DFT results

Formula & Space group & Case & Functional & Remark & Result & observed \\
\hline
Cu2BeSnTe4 & I-42m, tetragonal & - & r²SCAN & - & crystallographic density D_x 5.87 g cm⁻³; decomposition energy ΔE_d (compound minus competing phases) 23 meV atom⁻¹; cohesive energy per atom 3.22 eV atom⁻¹ & - \\
cubic pyrochlore Bi2Ti2O7 (331) & - & - & r²SCAN & - & surface formation energy 0.70 J m-2 & - \\
PdSn (011) & Pnma, orthorhombic & - & r²SCAN & - & work function Φ 4.43 eV & - \\
La6MgCo2 & Immm, orthorhombic & - & r²SCAN & - & formation enthalpy -0.04 eV atom⁻¹ & - \\
Sc2(SeO3)(SeO4)(TeO3) & P21/c, monoclinic & - & r2SCAN+rVV10 & - & bulk elastic modulus 45 GPa & - \\
Sc5Ni2Ga5 & C2/m, monoclinic & - & r²SCAN & - & crystallographic density D_x 5.51 g cm⁻³; decomposition energy ΔE_d (compound minus competing phases) 34 meV atom⁻¹; cohesive energy per atom 4.29 eV atom⁻¹; density of states at the Fermi level 0.71 per eV per atom & - \\
monoclinic Ag2Te & - & - & r²SCAN & - & formation enthalpy -0.09 eV atom⁻¹ & formation enthalpy = -36 kJ/mol, or -0.124 eV/atom (monoclinic, 298 K) \\
KGe3As3 & Pnma & - & r2SCANh & - & computed energy gap 1.73 eV & - \\
La2Rh3Si5 & Ibam, orthorhombic & - & r²SCAN & - & total magnetic moment per atom 0.00 μB/atom & - \\
Hf5MoN6 & C2/m & dilute Hg solute & r²SCAN & - & solution energy of Hg on the Hf site 3.51 eV; E_sol(Hg_Hf) at the solubility limit 3.51 eV; volume change per Hg atom substituting for Hf 5.6 Å³ & - \\
SrIn2S4 & Imma & (110) surface & r²SCAN & - & surface formation energy 0.24 J m-2 & - \\
TiSe15O32 & Cm, monoclinic & - & HSE06+D3 & - & computed smallest valence-to-conduction band separation at the same k-point 4.61 eV; computed electronic band gap E_g with SOC included 4.61 eV; crystallographic density D_x 4.21 g cm⁻³; decomposition energy ΔE_d (compound minus competing phases) 42 meV atom⁻¹ & - \\
BaSc2Te4 & Pnma & - & HSE & - & computed smallest valence-to-conduction band separation at the same k-point 1.04 eV & - \\
Bi4As3Te & Pm & - & RPBE & on (001) & EDL capacitance calculated with the RPBE functional 16.0 μF/cm²; E_pzc from RPBE -0.83 V & - \\
antiperovskite Ni3CdN (310) & - & non-spin-polarized & r²SCAN & - & work function Φ 4.60 eV & - \\
Ni5Cu7 & Cmmm, orthorhombic & - & r²SCAN & - & V/N 11.0 Å3/atom & - \\
Ca4MgN & Cmcm & - & optB86b-vdW & - & crystallographic density D_x 1.99 g cm⁻³; decomposition energy ΔE_d (compound minus competing phases) 46 meV atom⁻¹; density of states at the Fermi level 0.77 per eV per atom & - \\
Li8Fe4O11 & P1, triclinic & - & r²SCAN & - & total magnetic moment per atom 0.00 μB/atom & - \\
Ba7HoCu16O16 & I-42m, tetragonal & - & GGA-PBEsol & - & formation enthalpy -1.37 eV atom⁻¹ & - \\
ordered Hg0.25Cd0.75Te & P-43m, cubic & - & derived from HSE06, and from the study of doping limits (r2SCAN+rVV10, against HSE06's band edges) & - & width of the Fermi-level window between the doping limits 1.40 eV & - \\
ordered CaCdTe1.5Se0.5 & C2, monoclinic & - & r2SCAN+rVV10 & - & formation enthalpy -1.10 eV atom⁻¹ & - \\
Zn3SeS2 (11-20) & P3m1, trigonal & - & r2SCAN+rVV10 & - & surface formation energy 0.61 J m-2 & - \\
Nb4FeP & P4/mcc & (101) surface & r²SCAN & - & surface formation energy 2.28 J m-2 & - \\
Ag2GaAlTe4 & I-4 & (110) surface & r²SCAN & on (110), nearest to Te & r2SCAN activation energy for H2 dissociation from the gas phase 1.05 eV; r²SCAN transition state energy for dissociative chemisorption of H2 1.05 eV & - \\
Ni3Pd2 & R-3m, rhombohedral & - & r²SCAN & the magnetic order is undecided & total magnetic moment per atom 0.00 μB/atom & - \\
h-YInO3 & - & - & r²SCAN & - & r2SCAN high-frequency relative permittivity 4.05 & - \\
Zr4CoBi2 & I4/mcm & - & r²SCAN & - & V/N 23.1 Å3/atom & - \\
TaBeGa & C2/m & - & r²SCAN & - & V/N 13.2 Å3/atom & - \\
TcFe8 & Fmmm & - & r²SCAN & - & V/N 12.1 Å3/atom & - \\
B3 BeTe & - & - & G0W0@r2SCAN & - & computed G₀W₀ gap 3.26 eV & band gap = 2.8 eV (indirect) \\
Rh2Ge & Pnma, orthorhombic & - & r2SCANh & - & computed energy gap 0.00 eV & - \\
Ca4DyO(BO3)3 & Cm, monoclinic & - & HSE & 4f levels left out & computed energy gap 6.30 eV & - \\